Computed values

gas-phase dissociative ionization e⁻ + InMe3(NHMe2) → InMe2(NHMe2)⁺ + CH3 + 2 e⁻; CCSD(T)//ωB97X-D3(BJ) (remark: not checked against measurements); thermochemical reaction threshold ΔE(0 K) 7.81 eV